Computed values

| formula | symmetry | case | functional | remark | elastic strain energy [meV atom⁻¹] |
|---|---|---|---|---|---|
| Bi2Pt | P31m | -1.5% biaxial strain in the (0001) plane | GGA-PBEsol | doubtful | 4.299 |